First-principles data

* ordered Ga0.75Al0.25P (P-43m, cubic), W-on-Ga substitution (WGa), an ordered alloy: r2SCAN with HSE06 band edges most positive stable charge state 1 e, q_min (lowest stable charge state) -1 e